(101) surface of α-cristobalite SiO2 with 4.9 Q³ silanols/nm², band of the O-H stretch of OH bonded to Hf and Si (one mode per cell) at the reacting site before the step Hf-O-H* + ZnEt2 → Hf-O-ZnEt* + C2H6 (earlier: HfCl4 binds at O-H and loses Cl as HCl, then H2O replaces the grafted group's Cl with OH, releasing HCl (three times)), in-plane cell area of 1.6 nm² by PBEsol -> average length of the bonds undergoing the stretching vibration 0.982 Å